With LAK on r2SCAN geometries, we obtain for a Ga atom (bonded to 4 O; 3.89 Å from the defect) at interstitial H (charge +1; as a hydroxyl; nearest metals Zn at 2.5 Å, Ga at 2.7 Å, In at 2.8 Å, Zn at 2.9 Å and Zn at 3.0 Å) in amorphous InGaZnO4 with a low mass density of 5.53 g cm⁻³ (remark: such values missed their lab check; a learned potential made the glass) a NQCC C_Q for Ga-71 of -18.4 MHz.

Calculations on the etch step (*O)3Si(NH2) + HF(g) → (*O)2SiF(NH2) + *OH (HF breaking the Si-O back bond) on hydroxylated α-cristobalite SiO2(101) (4.9 OH/nm², single silanols) (supercell cross-section 1.63 nm²) with rev-vdW-DF2//r2SCAN+rVV10 (remark: not checked against measurements) yield a binding energy of the reactant to the surface (negative if bound) of -0.81 eV, an energy of reaction (infinitely separated reactants to product) of 0.34 eV and a ΔE_rxn (separated reactants → product, best site found) of -0.31 eV.